Simulation summary

| compound | space group | functional | result |
|---|---|---|---|
| La2CuAu | Pmc21 | DFT-r2SCAN | interband ε_2 at 3 eV 7.0; interband ε_2 at 5 eV 5.5 |
| Ga5Ru6Ta | #65 | DFT-r2SCAN | interband ε_2 at 3 eV 18; interband ε_2 at 5 eV 9.9 |
| ScHf2AuN | P4/mmm | DFT-r2SCAN | interband ε_2 at 3 eV 15; interband ε_2 at 5 eV 7.4 |
| Sn4AsTe7 | #164 | r2SCAN+rVV10 | interband ε_2 at 3 eV 22; interband ε_2 at 5 eV 4.8 |
| Bi2Ba7AsO2 | #139 | r2SCAN+rVV10 | interband ε_2 at 0.5 eV 9.3; interband ε_2 at 0.75 eV 4.2; interband ε_2 at 1 eV 3.0; interband ε_2 at 1.25 eV 1.8; interband ε_2 at 1.5 eV 1.2; interband ε_2 at 2 eV 4.6 |
| CaLa2Au | Cmcm | DFT-r2SCAN | interband ε_2 at 0.5 eV 56; interband ε_2 at 0.75 eV 52; interband ε_2 at 1 eV 44; interband ε_2 at 1.25 eV 31; interband ε_2 at 1.5 eV 26; interband ε_2 at 2 eV 17 |
| InZn3Hf4 | #47 | DFT-r2SCAN | interband ε_2 at 0.5 eV 54; interband ε_2 at 0.75 eV 48; interband ε_2 at 1 eV 39; interband ε_2 at 1.25 eV 25; interband ε_2 at 1.5 eV 20; interband ε_2 at 2 eV 16 |
| MgAg2Au | P4/mmm | DFT-r2SCAN | interband ε_2 at 3 eV 1.8; interband ε_2 at 5 eV 3.7 |